Simulation summary

* Ca2WPN5 (Pmc21): G0W0@r2SCAN, before the exciton calculated fundamental gap from G0W0 without electron–hole interaction 1.80 eV
* SnKCl3 (Pnma): G0W0@r2SCAN, before the exciton calculated fundamental gap from G0W0 without electron–hole interaction 5.04 eV
* RbCsS (F-43m): G0W0@r2SCAN, before the exciton calculated fundamental gap from G0W0 without electron–hole interaction 3.62 eV
* Mo2AlRbO8 (P-3): G0W0@r2SCAN, before the exciton calculated fundamental gap from G0W0 without electron–hole interaction 6.99 eV
* Ca2BeSi2O7 (P-421m): G0W0@r2SCAN, before the exciton calculated fundamental gap from G0W0 without electron–hole interaction 8.31 eV
* YH2Cl (R-3m): G0W0@r2SCAN, before the exciton calculated fundamental gap from G0W0 without electron–hole interaction 3.40 eV
* RbCsH2 (R-3m): G0W0@r2SCAN, before the exciton calculated fundamental gap from G0W0 without electron–hole interaction 4.90 eV
* Th2YSiN5 (P-4c2): G0W0@r2SCAN, before the exciton calculated fundamental gap from G0W0 without electron–hole interaction 2.75 eV
* CdBa2B6O12 (R-3): G0W0@r2SCAN, before the exciton calculated fundamental gap from G0W0 without electron–hole interaction 7.38 eV
* Sr2BN2I (P-6m2): G0W0@r2SCAN, before the exciton calculated fundamental gap from G0W0 without electron–hole interaction 4.31 eV
* K4Se3 (R-3m): G0W0@r2SCAN, before the exciton calculated fundamental gap from G0W0 without electron–hole interaction 3.17 eV
* AuLi3C4 (C2/m): G0W0@r2SCAN, before the exciton calculated fundamental gap from G0W0 without electron–hole interaction 4.35 eV
* ZrNCl (P2_13): G0W0@r2SCAN, before the exciton calculated fundamental gap from G0W0 without electron–hole interaction 3.66 eV
* scheelite-type BaMoO4 (I41/a): G0W0@r2SCAN, before the exciton calculated fundamental gap from G0W0 without electron–hole interaction 6.61 eV
* LBO (LiB3O5): G0W0@r2SCAN, before the exciton calculated fundamental gap from G0W0 without electron–hole interaction 10.01 eV
* SnZrCl6 (P31c): G0W0@r2SCAN, before the exciton calculated fundamental gap from G0W0 without electron–hole interaction 4.96 eV
* Na4P2Se6 (Cmce): G0W0@r2SCAN, before the exciton calculated fundamental gap from G0W0 without electron–hole interaction 3.78 eV
* VKO3 (P2_1): G0W0@r2SCAN, before the exciton calculated fundamental gap from G0W0 without electron–hole interaction 5.25 eV